Calculated properties

We ran G0W0@ωB97X-D3(BJ)//ωB97X-D3(BJ) on gaseous AsO2Br (name: bromodioxoarsenic) (remark: not checked against measurements) and found that its binding energy of occupied level 10 (counted from the highest, with levels of like energy grouped) is 26.1 eV, its binding energy of occupied level 11 (counted from the highest, with levels of like energy grouped) is 29.9 eV and its binding energy of occupied level 12 (counted from the highest, with levels of like energy grouped) is 31.3 eV. When gaseous NFBr2 (name: dibromofluoroamine) is calculated with G0W0@ωB97X-D3(BJ)//ωB97X-D3(BJ) (remark: not checked against measurements), the binding energy of occupied level 10 (counted from the highest, with levels of like energy grouped) is 23.0 eV, the binding energy of occupied level 11 (counted from the highest, with levels of like energy grouped) is 25.5 eV, the binding energy of occupied level 12 (counted from the highest, with levels of like energy grouped) is 28.5 eV and the binding energy of occupied level 13 (counted from the highest, with levels of like energy grouped) is 39.0 eV.